Computed values

1. AuBa2In2 in Amm2: DFT-r2SCAN Vzz at the Au nucleus 36.3 ×10²¹ V/m², EFG asymmetry (Au) 0.30, magnitude of the Au quadrupole coupling constant 480 MHz, maximum gold nuclear quadrupole resonance (NQR) frequency 244 MHz